Simulation summary

We ran r²SCAN on an O vacancy near the interface of monoclinic HfO2 with its (001) face on amorphous SiO2 (distance to interface 2 = 0.6 Å, in a-SiO2, nearest neighbors 1 × Hf, 1 × Si) (remark: one site in one model; a metastable level in HSE06; not converged with the cell's size; the same calculation in HSE06 missed its lab check) and found that its defect level (+2/+1) measured from the valence band edge of monoclinic HfO2 is 3.20 eV.
When the gas-phase DEA reaction CrF4 + e⁻ → CrF3⁻ + F is calculated with B2GP-PLYP-D3(BJ)//ωB97X-D3(BJ) (remark: not checked against measurements), the reaction threshold energy from thermochemistry at 0 K is 1.28 eV.